## InAs/AlGa3Sb4 heterostructure with a cation-first interface and +0.25% strain in AlGa3Sb4
HSE06 with PBE spin-orbit shift and PBE potential alignment results
remark: positive if it keeps its carrier in the second material
valence band offset: 0.419 eV
conduction band offset: -1.02 eV

## SnS [P213]
r2SCAN results
net magnetic moment: 0.0 μB/atom